compound & space group & system & functional & remark & result \\
\hline
WMo & Cmmm & - & PBE & - & density of electronic states g(E) within roughly 0.2 eV on either side of the Fermi level 0.541 states/eV per atom; energy relative to the P4/mmm phase 2.43 meV per atom \\
SiC$_{7}$ & P-43m & ε$_{biax}$ = +1.6% in the (001) plane & PET-OMat-S (machine-learned potential) & without LO-TO splitting & highest optical phonon frequency at Γ 1172 cm^-1 \\